DFT results

Crystal & Functional & Remark & Thermochemical threshold energy at 0 K [eV] \\
\hline
GaO(g) + e⁻ → Ga(g) + O⁻(g) & CCSD(T)//ωB97X-D3(BJ) & not checked against measurements & 2.75 \\
gas-phase dissociative electron attachment e⁻ + HfEt(NMe2)2 → HfEt(NMe2) + NMe2⁻ & B2GP-PLYP-D3(BJ)//ωB97X-D3(BJ) & not checked against measurements; the spin-orbit correction may lower a closed shell slightly too much & 3.42 \\
the gas-phase dissociative electron attachment e⁻ + SiH2Cl2 → SiHCl2⁻ + H & PBE0-D3(BJ)//ωB97X-D3(BJ) & not checked against measurements & 1.45 \\
AlCl2⁺ + GeH3 + 2e⁻ channel in electron ionization of gas-phase Al(GeH3)Cl2 & PBE0-D3(BJ)//ωB97X-D3(BJ) & not checked against measurements & 10.81 \\